Computed values

r2SCAN+U run on HfNpAcO₆ (P3̄1c, #163) finished: magnetisation = 0.16 T
DFT (r2SCAN) run on K₃VO₁₀S₂ (P2₁, #4) finished: electrons per atom (filled shells, K 3p) = 6.0, band centre from the valence band top (filled shells, K 3p) = -10.76 eV, electrons per atom (filled shells, V 3d) = 3.0, band centre from the valence band top (filled shells, V 3d) = -2.61 eV, electrons per atom (filled shells, S 3p) = 1.2, band centre from the valence band top (filled shells, S 3p) = -5.89 eV
DFT (r2SCAN) run on LaCa₆Sr₂ (P6̄m2, #187) finished: net moment = 0.00 μB per atom
DFT (r2SCAN) run on CaRh3Ge7 (R-3c) finished: resistivity times mean free path along worst axis = 50.5 ×10⁻¹⁶ Ω m²
DFT (r2SCAN) run on CrCoS₃ (P2₁/m, #11) finished: elastic constant (C46) = 11.3 GPa
r2SCAN+rVV10 run on AuBa₂As (Fm3̄m, #225) finished: mean Bader charge (Ba) = 1.30 e, mean Bader charge (Au) = -0.98 e, mean Bader charge (As) = -1.62 e
DFT (r2SCAN) run on AuPdBa₃ (Amm2, #38) finished: nearest neighbours (Ba–Pd) = 3.09 Å, nearest neighbours (Ba–Au) = 3.29 Å
DFT (r2SCAN) run on MnCr (Imma, #74) finished: nearest neighbours (Mn–Mn) = 2.63 Å, nearest neighbours (Cr–Mn) = 2.64 Å
DFT (r2SCAN) run on Sc5RuZn4 (P4/mmm) finished: states at the Fermi level per eV per atom of its element (Sc 3d) = 0.88, states at the Fermi level per eV per atom of its element (Ru 4d) = 0.19, states at the Fermi level per eV per atom of its element (Zn 3d) = 0.017
DFT (r2SCAN) run on Zn₄AgPd₃Sr₂ (P4̄m2, #115) finished: electrons per atom (filled shells, Pd 4d) = 9.7, band centre from the Fermi level (filled shells, Pd 4d) = -3.04 eV, electrons per atom (filled shells, Ag 4d) = 9.9, band centre from the Fermi level (filled shells, Ag 4d) = -5.30 eV, electrons per atom (filled shells, Zn 3d) = 10, band centre from the Fermi level (filled shells, Zn 3d) = -7.40 eV
r2SCAN+rVV10 run on SnLiKCl₆ (P3̄1c, #163) finished: distance to the next valence band = 0.00 eV
DFT (r2SCAN) run on Pd₂IrSc₈ (C2/m, #12), recoil-free γ-ray resonance absorption by iridium-193 finished: isomer shift against Ir metal (Ir) = 2.41 mm/s